{"formula": "Zn₂HfSnO₆", "sg": "R3, rhombohedral", "case": "Al_Zn (site 1 of 2), 1 out of 8", "xc": "DFT-PBEsol", "theoretical largest Eg near the Fermi energy [eV]": 2.412, "theoretical gap between the highest occupied and lowest unoccupied levels [eV]": 0.000}
{"formula": "HfSeTe", "case": "P_Se in a sheet, +2.4% in-plane biaxial strain, 8.33% P doping", "xc": "DFT-PBE", "remark": "doubtful", "electron work function [eV]": 5.51}
{"formula": "TiNbGe2Si2", "sg": "F222", "case": "(110) surface, 4.2 Å film", "xc": "DFT-PBEsol", "density of electronic states g(E) within roughly 0.2 eV on either side of the Fermi level [states/eV per atom]": 0.476}
{"formula": "beta-Mn₂V₂O₇", "sg": "C2/m, monoclinic", "case": "neutral v_O (4-fold site), relative to the pure elements, supercell of 33 atoms", "xc": "DFT-PBEsol", "remark": "doubtful: it includes the strain energy of another functional's geometry", "defect formation enthalpy ΔHf [eV]": 4.46}
{"formula": "ordered W₀.₅Mo₀.₅S₁.₂₅Se₀.₇₅", "sg": "P3m1, trigonal", "xc": "HSE06@PBE", "theoretical largest Eg near the Fermi energy [eV]": 0.815, "theoretical gap between the highest occupied and lowest unoccupied levels [eV]": 0.815}
{"formula": "(1 0 0) orthorhombic TaNi₃ surface", "case": "6.4-Å-thick slab", "xc": "optB88-vdW", "remark": "doubtful: it includes the strain energy of another functional's geometry", "surface energy per unit area [J/m2]": 2.45}
{"formula": "CoCuBC", "sg": "Amm2, orthorhombic", "xc": "DFT-PBEsol", "unit-cell parameter a [angstrom]": 2.707, "lattice parameter b [angstrom]": 3.281, "lattice parameter c [angstrom]": 7.257}
{"formula": "SrHfSb₂", "sg": "R3̄m, rhombohedral", "case": "Ge_Sb, 1 out of 14", "xc": "DFT (r2SCAN)", "unit-cell parameter a [angstrom]": 4.273, "lattice parameter c [angstrom]": 22.59, "mean dopant–neighbour distance over the 6 closest atoms [angstrom]": 2.988, "relative change in mean atomic volume [%]": -1.071}